* PtVMoTe6 (space group Cm): DFT-HSE06 density of electronic states g(E) within roughly 0.2 eV on either side of the Fermi level 0.240 states/eV per atom
* Fe4TiSi3 (space group P4/mmm), -1% biaxial strain in the (001) plane: DFT (LDA) density of electronic states g(E) within roughly 0.2 eV on either side of the Fermi level 0.259 states/eV per atom
* IrAgCu2Al4 (space group P3m1), +1.6% uniaxial deformation along [0001], cell otherwise fixed: DFT-r2SCAN density of electronic states g(E) within roughly 0.2 eV on either side of the Fermi level 0.222 states/eV per atom, strain-induced change in total energy 3.047 meV per atom, σ_uniaxial (tensile > 0) 3.921 GPa
* SnPbAs2 (space group R3m): HISS density of electronic states g(E) within roughly 0.2 eV on either side of the Fermi level 0.413 states/eV per atom, average Fermi velocity 7.741 10⁵ m/s
* MgYPd (space group P-62m): SCAN density of electronic states g(E) within roughly 0.2 eV on either side of the Fermi level 0.761 states/eV per atom
* ScNbRuIn (space group P4mm), +1.6% uniaxial deformation along [100], cell otherwise fixed: DFT-PBEsol density of electronic states g(E) within roughly 0.2 eV on either side of the Fermi level 0.804 states/eV per atom, average Fermi velocity 2.384 10⁵ m/s, strain-induced change in total energy 3.320 meV per atom, σ_uniaxial (tensile > 0) 3.843 GPa
* Mg2Pt2ZnIn (space group P-4m2), at 4 gigapascals: DFT (LDA) density of electronic states g(E) within roughly 0.2 eV on either side of the Fermi level 0.400 states/eV per atom
* NbMoPt6 (space group P4/mmm): MVS density of electronic states g(E) within roughly 0.2 eV on either side of the Fermi level 0.657 states/eV per atom, spin polarization ratio near the Fermi energy 74.67 %, maximum local spin moment 2.107 Bohr magnetons